First-principles data

Q: What does one-shot HSE06 on r2SCAN+rVV10 orbitals and geometries give for a slab model of the antipolar orthorhombic Pbca HfO2 (001) surface (free-standing, 6 cation layers) (indices for (a, b, c) = (10.0, 5.2, 5.0) Å, 2 H2O(ads) per 52 Å² on each side) (remark: the same calculation in r2SCAN+rVV10 missed its lab check; the bare film is only metastable)?
A: The ΔE_ads per H2O vs. the bare slab (exothermic if negative) is -1.710 eV.

Task: estimate the one-shot HSE06 on r2SCAN+rVV10 orbitals and geometries result for a slab model of the antipolar orthorhombic Pbca Hf0.5Zr0.5O2 (100) surface (free-standing, 6 cation layers) (cations ordered in alternating Hf and Zr planes, 2 H2O added to each face of the 27 Å² surface cell, Miller indices for a 10.0 × 5.2 × 5.1 Å cell) (remark: the same calculation in r2SCAN+rVV10 missed its lab check; the bare film is only metastable).
Answer: ΔE_ads per H2O vs. the bare slab (exothermic if negative) -1.558 eV